Calculated properties

- Ni5Cd4Ga (P4/m): r2SCAN meta-GGA mean atomic volume 14.1 Å³ per atom
- Ni8GeSi7 (Cm), +0.8% biaxial strain in the (001) plane: r2SCAN meta-GGA N(E) within ~0.4 eV of E$_{F}$ 0.283 states/eV per atom, direction-averaged in-plane stress σ$_{ip}$ (positive for tension) 1.912 GPa